Simulation summary

a (112̄0)-oriented trigonal KNaPH surface in P3m1, No. 156 (9.9 Å slab) was studied in HSE06, where its surface energy γ equals 0.41 J/m². a (112̄0)-oriented trigonal K₂CuCoH₆ surface in P3̄m1, No. 164 (5.6 Å slab) was studied in SevenNet-l3i5 (machine-learned potential), where its surface energy γ equals 0.25 J/m². a (0 1 0)-oriented orthorhombic AgIn₅ surface in Cmmm, No. 65 (19.6 Å slab) was studied in r2SCAN, where its surface energy γ equals 0.33 J/m². Within PET-MAD-S 1.6 (machine-learned potential), a (1 1 1)-oriented cubic vanadium surface in Fd3̄m, No. 227 (9.9 Å slab) is found to have a surface energy γ of 3.22 J/m². In the lab, V (bcc, Im-3m) shows a mean surface energy of 2.5 J/m². Within HSE06, a (112̄0)-oriented trigonal Mg₂Pd₃Sb surface in P3̄m1, No. 164 (6.8 Å slab) (remark: doubtful: it includes the strain energy of another functional's geometry) is found to have a surface energy γ of 0.93 J/m². Within PET-OMAD-S+D3(BJ) (machine-learned potential), the (010) surface of Cs2AgVS4 in Fddd (10.5 Å film) is found to have a surface energy γ of 0.45 J/m². Within PBEsol+D3(BJ), the (101) surface of Ag9Cu in P4/mmm (11.3 Å film) (remark: doubtful: it includes the strain energy of another functional's geometry) is found to have a surface energy γ of 1.97 J/m². Within HSE03, the (110) surface of Ti2VSn in P4/mmm (11.7 Å film) (remark: doubtful: it includes the strain energy of another functional's geometry) is found to have a surface energy γ of 1.76 J/m².